Computed values

1. ordered ZnSnAs1.5Sb0.5 (space group #5), -1.6% biaxial strain in the (001) plane: PET-MAD-S 1.6 (machine-learned potential) (remark: without LO-TO splitting) highest Γ-point phonon frequency 239 cm-1
2. ordered TcAs1.5P2.5 (space group #1): r²SCAN (remark: without LO-TO splitting) highest Γ-point phonon frequency 468 cm-1
3. Al5P2As2N (space group #160): r²SCAN (remark: without LO-TO splitting) highest Γ-point phonon frequency 705 cm-1
4. AlTiPt6 (space group P4/mmm): EAM (force field) (remark: without LO-TO splitting) highest Γ-point phonon frequency 269 cm-1
5. CdSiN2 (space group #122): LDA (remark: without LO-TO splitting) highest Γ-point phonon frequency 911 cm-1
6. TaZnGaAl (space group #119): r²SCAN (remark: without LO-TO splitting) highest Γ-point phonon frequency 372 cm-1
7. Si3Ge7 (space group R3m), +2% biaxial strain in the (0001) plane: PET-OMat-S (machine-learned potential) (remark: without LO-TO splitting) highest Γ-point phonon frequency 431 cm-1
8. SnMg3O4 (space group P-4m2): HSE (remark: without LO-TO splitting) highest Γ-point phonon frequency 625 cm-1